compound  system  method  remark  molecular adsorption energy (negative if bound) [eV]
clean (100)-oriented TiN surface  WOCl4 adsorbed on a full inhibitor layer of aniline (bound by aniline → C6H6N* + ½ H2; 4.5 per nm²), surface cell area 1.78 nm²  rev-vdW-DF2//r²SCAN+rVV10  not checked against measurements; the adsorbed precursor is ionized, so this holds only at about one per cell  -0.79
(2×1)-O/Mo(110) with 1/2 ML of O at 3-fold sites  tetrakis(dimethylamido)hafnium adsorbed on a full inhibitor layer of butanethiol (bound by BuSH → C4H9S* + ½ H2; 5.0 per nm²), less one molecule per cell,, surface cell area 1.82 nm²  optB88-vdW//r²SCAN+rVV10  not checked against measurements; the reference layer relaxed to a lower form  -0.94